r²SCAN run on Na2S3 (Cmc21, no. 36) finished: energy of formation = -0.8 eV/atom; vs lab value: Na2S3 (phase not stated): formation enthalpy -103.4 kcal/mol (298 K)
r²SCAN run on TiSb2 (I4/mcm) finished: lattice constant a = 6.700 Å, lattice constant c = 5.802 Å; vs lab value: a = 6.654, c = 5.806 Å (C16)
GGA-PBEsol run on CuRu3 (Pm-3m, no. 221) finished: density = 11.68 g/cm³, mean distance to the nearest neighbour = 2.641 Å, lattice constant a = 3.736 Å, mean distance from Cu to its 12 nearest neighbours = 2.641 Å, mean distance from Ru to its 12 nearest neighbours = 2.641 Å
SevenNet-l3i5 (machine-learned potential) run on ordered LiGa0.5In0.5O2 (C2221, no. 20) finished: energy of formation = -1.8 eV/atom
r²SCAN run on In5AlAs6 (P1, no. 1), Si substitutional on As (Si_As) (site 4 of 6), site fraction 1/12 finished: lattice constant a = 4.218 Å, lattice constant b = 7.440 Å, lattice constant c = 11.30 Å, mean distance from the doped site to its 4 nearest neighbours = 2.554 Å, change in volume per atom = -0.138 %
rev-vdW-DF2 run on Ge2Sb2Te5 (Cm, no. 8), In substitutional on Ge (In_Ge) (site 2 of 2), site fraction 1/8 (remark: doubtful: it includes the strain energy of another functional's geometry) finished: substitution energy = -0.3 eV
GGA-PBEsol run on α-Ti (P63/mmc, no. 194), (10-10) surface plane, 15.1 Å thick finished: density of states within about 0.2 eV of the Fermi level = 1.422 states/eV per atom
LDA run on ordered Mg0.5Zn0.5Al2S4 (F-43m, no. 216) finished: energy of formation = -1.3 eV/atom
HSE06@PBE run on BN (F-43m), (110) surface, 19.1 Å film finished: computed band gap = 4.0 eV; vs lab value: bulk BN (zincblende, F-43m): band gap 6.4 eV (300 K, indirect)
MACE-MPA-0 (machine-learned potential) run on CaZn3Cu2 (Cmmm) finished: bulk modulus = 65 GPa
MACE-MPA-0 (machine-learned potential) run on Au, neutral interstitial N atom (N_i), 27-atom supercell, elemental reference states finished: defect formation energy = 3.6 eV
GGA-PBEsol run on NiAl (R-3m, no. 166), (10-10) surface plane, 3.9 Å thick finished: surface energy = 1.8 J/m2
GGA-PBE run on rock-salt GeTe, (100) surface plane, 18.0 Å thick (remark: doubtful: it includes the strain energy of another functional's geometry) finished: surface energy = 0.1 J/m2
r²SCAN run on Ti2HfCN2 (P3m1, no. 156) finished: density of states within about 0.4 eV of the Fermi level = 0.345 states/eV per atom
LAK run on rhombohedral MoB2, neutral interstitial N atom (N_i), Mo-rich limit, 24-atom supercell (remark: doubtful: it includes the strain energy of another functional's geometry) finished: defect formation energy = 3.6 eV
GGA-PBE run on α-Fe, (001) surface plane, 18.5 Å thick finished: surface energy = 2.5 J/m2; vs lab value: Fe (δ, Im-3m): mean surface energy 2.08 J/m² (solid at melting point)